With r2SCAN, we obtain for tetragonal VBe8Sn3Si4P16 [No. 82] a D_calc of 3.13 g cm⁻³, a formation energy with respect to competing phases of 75 meV per atom and a crystal binding energy relative to isolated atoms of 4.02 eV/atom.